Simulation summary

Task: estimate the r2SCAN meta-GGA result for a (101) slab of strontium orthoborate (Sr₃(BO₃)₂) (Pnnm, orthorhombic).
Answer: surface energy 0.78 J/m2

Task: estimate the r2SCAN meta-GGA result for MgNa₂SiO₄ (Pc, monoclinic).
Answer: density 2.68 g/cm³, energy above competing phases -9 meV/atom and cohesive energy 5.16 eV/atom